Simulation summary

| Compound | System | Theory | Remark | Result |
|---|---|---|---|---|
| a free-standing (100) film of 4 cation layers cut from tetragonal (P42/nmc) ZrO2 | indexed on a 3.6 × 3.6 × 5.2 Å cell, bare | r2SCAN+rVV10 | not checked against measurements; the film left that phase as it relaxed, and what it became depends on the search | mean cation Bader charge Q_B in cation layer 1 from the surface, averaged over the upper and lower faces 2.61 e; mean cation Bader charge Q_B in cation layer 2 from the surface, averaged over the upper and lower faces 2.63 e |
| substrate-free HfO2 film 8 cation layers thick, cut parallel to the (-101) plane of the monoclinic P21/c crystal | each surface carrying 3 added HF per 35 Å² | r2SCAN+rVV10 | not checked against measurements | mean cation Bader charge Q_B in cation layer 1 from the surface, averaged over the upper and lower faces 2.71 e; mean cation Bader charge Q_B in cation layer 2 from the surface, averaged over the upper and lower faces 2.66 e; mean cation Bader charge Q_B in cation layer 3 from the surface, averaged over the upper and lower faces 2.65 e; mean cation Bader charge Q_B in cation layer 4 from the surface, averaged over the upper and lower faces 2.65 e |
| substrate-free Hf0.5Zr0.5O2 film 7 cation layers thick, cut parallel to the (010) plane of the monoclinic P21/c crystal | alternating Hf/Zr atomic layers, clean surfaces | r2SCAN+rVV10 | not checked against measurements | mean cation Bader charge Q_B in cation layer 1 from the surface, averaged over the upper and lower faces 2.62 e; mean cation Bader charge Q_B in cation layer 2 from the surface, averaged over the upper and lower faces 2.65 e; mean cation Bader charge Q_B in cation layer 3 from the surface, averaged over the upper and lower faces 2.66 e; mean cation Bader charge Q_B in cation layer 4 from the surface, averaged over the upper and lower faces 2.66 e |